(010) CsSmCdTe3 surface (Cmcm, orthorhombic); DFT (r2SCAN) (remark: 4f levels left out); VBM depth below vacuum: 3.01 eV
(110) Ca3PN surface (Pm-3m, cubic); r2SCAN+rVV10; VBM depth below vacuum: 2.02 eV
(130) Ba2CdAsP surface (Cmc21, orthorhombic); DFT (r2SCAN); VBM depth below vacuum: 3.21 eV
(11-20) ordered MgTe0.75S0.25 surface (R3m, rhombohedral); r2SCAN+rVV10; VBM depth below vacuum: 5.98 eV
(100) NaSbI4 surface (P2/c, monoclinic); r2SCAN+rVV10; VBM depth below vacuum: 6.36 eV
(110) Mg2ZnTe3 surface (Cmc21, orthorhombic); DFT (r2SCAN); VBM depth below vacuum: 5.99 eV
Mg2Ga2Te5 (P-3m1), (0001) surface; DFT (r2SCAN); VBM depth below vacuum: 4.75 eV
Ho2GeBr2 (R-3m), (0001) surface; r2SCAN+rVV10 (remark: 4f levels left out); VBM depth below vacuum: 4.60 eV
1T-PtS2 (P-3m1), (0001) surface; r2SCAN+rVV10; VBM depth below vacuum: 5.99 eV
Th3N4 (R-3m), (01-15) surface; DFT (r2SCAN); VBM depth below vacuum: 3.49 eV
dehydroxylated pyrophyllite (Al2Si4O11), (001) facet; r2SCAN+rVV10; VBM depth below vacuum: 7.27 eV
(100) HgIn4Te3 surface (C2/m, monoclinic); DFT (r2SCAN); VBM depth below vacuum: 4.81 eV
(10-14) RbScPo2 surface (R-3m, rhombohedral); DFT (r2SCAN); VBM depth below vacuum: 4.20 eV
(011) beta-Al2TiO5 surface (Cmcm, orthorhombic); r2SCAN+U; VBM depth below vacuum: 7.17 eV
(102) InNb3O9 surface (P21, monoclinic); DFT (PBEsol); VBM depth below vacuum: 6.97 eV
(11-1) Cr2P4O13 surface (P21/c, monoclinic); r2SCAN+U; VBM depth below vacuum: 6.74 eV